According to DFT-r2SCAN, Ir2AgRu4 in Imm2 (at 2 GPa) has an a of 2.706 angstrom, a b of 3.805 angstrom, a c-axis length of 19.26 angstrom, a density ρ of 15.02 g/cm³, an average nearest-neighbour interatomic distance of 2.650 angstrom and a shortest center-to-vertex distance in the Ag coordination polyhedron of 2.706 angstrom.
According to DFT-r2SCAN, Pb2Sn2GeSTe4 in Imm2 (-1% (001) biaxial strain) has an a of 4.387 angstrom, a b of 21.86 angstrom, a c-axis length of 6.482 angstrom, a density ρ of 6.769 g/cm³, an average nearest-neighbour interatomic distance of 2.885 angstrom and a shortest center-to-vertex distance in the Te coordination polyhedron of 3.006 angstrom.
At the DFT-r2SCAN level, Si5GeC4 in Imm2 (-1% uniaxial strain along [100]) shows an a of 3.127 angstrom, a b of 16.47 angstrom, a c-axis length of 4.600 angstrom, a density ρ of 3.660 g/cm³, an average nearest-neighbour interatomic distance of 1.941 angstrom and a shortest center-to-vertex distance in the C coordination polyhedron of 1.889 angstrom.
According to r2SCAN+rVV10, MoTa2Se4Te2 in P3m1 (+4.5% (0001) biaxial strain) has an a of 3.631 angstrom, a c-axis length of 20.34 angstrom, a density ρ of 7.360 g/cm³, an average nearest-neighbour interatomic distance of 2.673 angstrom, a shortest center-to-vertex distance in the Te coordination polyhedron of 2.737 angstrom and a longest Te bond length in the first coordination shell of 2.739 angstrom.
At the r2SCAN+rVV10 level, Pd2HfSe6 in C2/m (-2% (010) biaxial strain) shows an a of 11.98 angstrom, a b of 3.739 angstrom, a c-axis length of 10.13 angstrom, a density ρ of 7.109 g/cm³, an average nearest-neighbour interatomic distance of 2.521 angstrom and a shortest center-to-vertex distance in the Pd coordination polyhedron of 2.468 angstrom.
At the DFT-r2SCAN level, Ti2Fe2Rh2GaAl in P-4m2 shows an a of 4.190 angstrom, a c-axis length of 5.927 angstrom, a density ρ of 8.139 g/cm³, an average nearest-neighbour interatomic distance of 2.562 angstrom, a shortest center-to-vertex distance in the Rh coordination polyhedron of 2.558 angstrom and a longest Rh bond length in the first coordination shell of 2.574 angstrom.
At the DFT-HSE06 level, BiLaKCsSe4 in P2/m shows an a of 7.613 angstrom, a b of 4.390 angstrom, a c-axis length of 8.482 angstrom, a density ρ of 5.132 g/cm³, an average nearest-neighbour interatomic distance of 3.123 angstrom and a β (conventional cell) of 107.4 deg.
According to DFT-HSE06, bismuth orthoniobate in Cmc21 (+2% strain applied along the [100] axis) has an a of 3.970 angstrom, a b of 15.03 angstrom, a c-axis length of 5.608 angstrom, a density ρ of 7.261 g/cm³, an average nearest-neighbour interatomic distance of 2.001 angstrom and a shortest center-to-vertex distance in the Bi coordination polyhedron of 2.229 angstrom. In experiments on unstrained BiNbO4 (phase not stated), the density is 7.297 g/cm³ (from XRD lattice parameters).
At the DFT-HSE06 level, Be6CdHgS8 in F-43m shows an a of 10.26 angstrom, a density ρ of 3.837 g/cm³ and an average nearest-neighbour interatomic distance of 2.193 angstrom.
According to r2SCAN+D3(BJ), titanium disulphide in P63/mmc has an a of 3.331 angstrom, a c-axis length of 12.01 angstrom, a density ρ of 3.223 g/cm³ and an average nearest-neighbour interatomic distance of 2.435 angstrom. In the lab, TiS2 (P-3m1) shows a density of 3.22 g/cm³ (293 K).
According to r2SCAN+D3(BJ), Sn2Ta2S5Se3 in P3m1 (at 3 GPa) has an a of 3.535 angstrom, a density ρ of 6.621 g/cm³, an average nearest-neighbour interatomic distance of 2.535 angstrom and an average distance from the Sn site to its 6 nearest neighbors of 2.579 angstrom.
According to DFT-HSE06, SnPbLi2S2Se2 in P2 (+0.75% (001) biaxial strain) has an a of 6.863 angstrom, a b of 6.923 angstrom, a c-axis length of 8.165 angstrom, a density ρ of 4.810 g/cm³, an average nearest-neighbour interatomic distance of 2.512 angstrom and a shortest center-to-vertex distance in the S coordination polyhedron of 2.391 angstrom.